DFT results

At the GGA-PBEsol level, ordered In₀.₅Al₀.₅N in P3m1 (uniaxial ε_[0001] = +3%, ε_⊥ = 0) shows an average nearest-neighbour interatomic distance of 2.002 Å, a shortest Al–neighbor distance in the first coordination shell of 1.900 Å and a first-shell Al bond distance (max.) of 2.003 Å.